DFT results

SiI3N(C(CH3)(NCH3))(CH3) adsorbed on a cobalt/silicon-terminated CoSi2(110) slab / rev-vdW-DF2 (remark: a lower, chelated state may have been missed; some starts fell apart, so it may be short-lived) / Si-I bond length within the adsorbate: 2.49 Å